Simulation summary

With r2SCAN+rVV10, we obtain for the Li3AlGeO5(010) surface (#33) a semilocal electron affinity of 1.84 eV and a semilocal ionisation energy of 6.71 eV.
Calculations on the (100) surface of YFeSi2 (P21/m) with r2SCAN yield a work function of 3.0 eV.
With r2SCANh, we obtain for Ba5Bi2O2 (#62) a formation energy of -1.9 eV/atom.
With HSE06, we obtain for Na2AsS3 (#14) a computed least direct gap of 2.97 eV, a computed band gap with spin-orbit coupling of 2.93 eV, a density of 2.29 g/cm³ and an energy above competing phases of 46 meV/atom.